Simulation summary

Compound	Symmetry	System	Method	Result
Ca3Au2Zn2Sb4	P-3m1	+2.4% biaxial strain in the (0001) plane, other dimensions held	DFT (PBEsol)	theoretical energy gap 0.0 eV
orthorhombic MgO2Sn	Pmmn	-	revTPSS	theoretical energy gap 1.7 eV
Co6AlGaSi4	P6/mmm	-	DFT (r2SCAN)	mean atomic volume 13 A^3/atom
4H-Ag	P63/mmc	+2% uniaxial strain along [11-20]	DFT (PBEsol)	D(E) averaged from about 0.2 eV below to about 0.2 eV above EF 0.272 states/eV per atom; mean carrier speed at the Fermi energy 13.64 10⁵ m/s; E_strain 1.110 meV atom⁻¹; uniaxial tensile stress (negative in compression) 1.405 GPa